Computed values

compound  space group  case  theory  remark  result
rhombohedral In<sub>7</sub>O<sub>12</sub>Sn  R-3  -  r2SCAN  -  volume per atom 12.9 Å³/atom
Zr4O5N2  I4cm  (101) surface  r2SCAN  -  surface formation energy 1.62 J m-2
ScW3Re  R3m  -  r2SCAN  -  volume per atom 16.2 Å³/atom
triclinic ordered K<sub>0.5</sub>Na<sub>0.5</sub>P<sub>3</sub>  P1  temperature: 300  Boltzmann equation in PBEsol  -  mean relative phonon linewidth at 300 K (BTE, PBEsol) 11.34 %
ZnAlON  Pmc21  temperature: 300, grain: 20  Boltzmann equation in PET-MAD, on a structure that the potential relaxed and DFT didn't  -  κ<sub>C</sub>/(κ<sub>P</sub> + κ<sub>C</sub>) at 300 K (phonon BTE, ML potential) 0.47 %; τ<sub>4ph</sub>⁻¹/τ<sub>tot</sub>⁻¹ for heat-carrying phonons at T = 300 K (machine-learned potential, Boltzmann equation) 6.5 %; cutoff MFP giving half of the total lattice thermal conductivity at 300 K by the BTE with a machine-learned force field 179.0 nm; MLIP lattice thermal conductivity in the a direction at 300 K from the phonon BTE 33.22 W/m-K; lattice thermal conductivity along the b axis at 300 K from the Boltzmann transport equation with a machine-learning potential 26.38 W/m-K; c-axis lattice thermal conductivity at 300 K from the Boltzmann transport equation with a machine-learned potential 27.49 W/m-K
orthorhombic Al<sub>6</sub>Ba<sub>7</sub>O<sub>18</sub>Sr<sub>2</sub>  Pnnm  temperature: 600  Boltzmann equation in PET-MAD, on a structure that the potential relaxed and DFT didn't  -  κ<sub>C</sub>/(κ<sub>P</sub> + κ<sub>C</sub>) at 600 K (phonon BTE, ML potential) 48.00 %; τ<sub>4ph</sub>⁻¹/τ<sub>tot</sub>⁻¹ for heat-carrying phonons at T = 600 K (machine-learned potential, Boltzmann equation) 11.0 %; cutoff MFP giving half of the total lattice thermal conductivity at 600 K by the BTE with a machine-learned force field 13.7 nm; MLIP lattice thermal conductivity in the a direction at 600 K from the phonon BTE 1.11 W/m-K; lattice thermal conductivity along the b axis at 600 K from the Boltzmann transport equation with a machine-learning potential 1.23 W/m-K; c-axis lattice thermal conductivity at 600 K from the Boltzmann transport equation with a machine-learned potential 1.05 W/m-K
monoclinic SeTe<sub>2</sub>  C2  temperature: 900, bands: hse06, carriers: electrons, doping: 19  r²SCAN's bands fitted to HSE06's (with spin-orbit coupling)  -  E<sub>g</sub> used (HSE06+SOC) 0.69 eV
LiGaGe2N4  I-42m  -  r²SCAN+rVV10  -  shear modulus G 104 GPa; Young's modulus of elasticity 260 GPa
monoclinic HfO<sub>4</sub>Sn  P2/c  temperature: 300  HSE06  -  lattice thermal conductivity (LTC) along the highest-LTC direction, HSE06-BTE, 300 K 18.70 W/m-K; average lattice thermal conductivity without isotope scattering at 300 K from the Boltzmann transport equation using HSE06 16.55 W/m-K; Γ<sub>4ph</sub>/Γ<sub>total</sub> of heat-carrying modes (300 K, BTE, HSE06) 2.6 %; cutoff MFP giving half of the total lattice thermal conductivity at 300 K by the BTE with the HSE06 hybrid functional 76.2 nm; phonon thermal conductivity along a at 300 K from the BTE with HSE06 force constants 17.35 W/m-K; lattice contribution to the thermal conductivity along b at 300 K (Boltzmann transport, HSE06 hybrid functional) 13.29 W/m-K
Ba4O3  R-3m  (0001) surface  r²SCAN+rVV10  -  electron work function 3.52 eV
orthorhombic AgGeMg<sub>2</sub>PdSb  Pmm2  substrate: InAs(001)  r²SCAN+rVV10  -  epitaxial strain on InAs(001) (best simple match) 2.2 %; MCIA on InAs(001) (mismatch ≤ 2%) 55 Å²
tetragonal Bi<sub>2</sub>CaNa<sub>4</sub>  I-42d  -  HSE06+D3  -  calculated energy band gap 0.99 eV
AsP  Pnma  (100) surface  r²SCAN+D4  -  surface formation energy 0.20 J m-2
tetragonal BiScTe  P4/nmm  -  r²SCAN+rVV10  -  plasma energy along the a direction 5.76 eV; plasma frequency ω<sub>p</sub> along b 5.76 eV; ω<sub>p</sub> (E ∥ c) 1.85 eV; maximum plasma frequency over all directions 5.76 eV
tetragonal Al<sub>2</sub>BeN<sub>4</sub>Si  I-42m  temperature: 300, grain: 20  r2SCAN  -  lattice thermal conductivity along the most conductive direction at 300 K (BTE, r2SCAN) 118.49 W/m-K; directionally averaged lattice thermal conductivity κ<sub>l</sub> at 300 K for a monoisotopic composition (Peierls–Boltzmann equation, r2SCAN) 108.63 W/m-K; four-phonon contribution to the total scattering rate of heat-carrying phonons at 300 K (BTE, r2SCAN) 2.4 %; κ-weighted median phonon MFP (r2SCAN, BTE, 300 K) 127.3 nm; BTE-calculated LTC along the a axis at 300 K using r2SCAN 102.01 W/m-K; lattice thermal conductivity along the b axis at 300 K (BTE, r2SCAN) 102.01 W/m-K
monoclinic NiO<sub>5</sub>Pd<sub>4</sub>  C2/c  temperature: 300  Boltzmann equation in PET-OMat, on a structure that the potential relaxed and DFT didn't  -  κ<sub>C</sub>/(κ<sub>P</sub> + κ<sub>C</sub>) at 300 K (phonon BTE, ML potential) 1.09 %; τ<sub>4ph</sub>⁻¹/τ<sub>tot</sub>⁻¹ for heat-carrying phonons at T = 300 K (machine-learned potential, Boltzmann equation) 11.3 %; cutoff MFP giving half of the total lattice thermal conductivity at 300 K by the BTE with a machine-learned force field 145.1 nm; MLIP lattice thermal conductivity in the a direction at 300 K from the phonon BTE 35.90 W/m-K; lattice thermal conductivity along the b axis at 300 K from the Boltzmann transport equation with a machine-learning potential 38.23 W/m-K; c-axis lattice thermal conductivity at 300 K from the Boltzmann transport equation with a machine-learned potential 45.72 W/m-K
Tb2CoGeO6  P21/c  -  HSE06  4f levels left out  calculated E<sub>g</sub> (direct) 4.33 eV; bandgap calculated with spin–orbit coupling (SOC) 4.29 eV
TiCu3Si  P4/nmm  spin-orbit: if heavy  r2SCAN  -  minimum eigenvalue of the electron-phonon resistivity tensor ρ<sub>e</sub>-ph at 300 K 9.47 μΩ·cm; electrical resistivity anisotropy ratio (max/min) 1.37; ρ<sub>ph</sub>(77 K) from Ziman's formula (r2SCAN, with any SOC correction) 1.24 μΩ·cm; phonon-limited TCR at 300 K (r2SCAN, including any SOC correction) 0.386 % per K; Drude relaxation time at 300 K (r2SCAN, with any spin-orbit correction) 19.9 fs; ħω_p (r2SCAN, incl. any SOC correction) 4.86 eV
BeGaAsTe  Pna21  -  r²SCAN+rVV10  -  volume per atom 22.4 Å³/atom
trigonal Cr<sub>2</sub>Ge<sub>2</sub>Ni<sub>2</sub>O<sub>9</sub> (01-13) surface  P-3c1  -  r2SCAN  may be polar  surface formation energy 1.64 J m-2
Re3Ru2OsB9  R3m  -  r2SCAN  -  calculated density 12.19 g/cm³; decomposition energy ΔE<sub>d</sub> (compound minus competing phases) 72 meV/atom; cohesive energy of the solid 6.94 eV per atom; DOS at the Fermi level 0.25 per eV per atom
orthorhombic LiMg<sub>2</sub>PSb (100) surface  Cmcm  -  LDA  -  surface formation energy 0.58 J m-2
rhombohedral Bi<sub>6</sub>O<sub>12</sub>U  R-3  temperature: 900, bands: hse06, carriers: electrons, doping: 19  AMSET without the carriers' screening of phonons (r²SCAN's bands fitted to HSE06's, with spin-orbit coupling)  -  Seebeck coefficient calculated with AMSET at 900 K and an electron concentration of 10¹⁹ cm⁻³ -660 uV/K; AMSET power factor at 900 K and optimal electron doping 0.3 μW/(cm K²); n-type PF_max at 900 K (AMSET, best axis) 0.8 μW/(cm K²); AMSET peak σS² along the most favourable axis divided by σS² along the least favourable axis at equal n-type doping and 900 K 5.6; maximum figure of merit zT under electron doping at 900 K using an assumed lattice thermal conductivity 0.03
triclinic Nb<sub>2</sub>O<sub>10</sub>WZr  P1  -  r2SCAN  -  ΔH<sub>f</sub> -2.83 eV per atom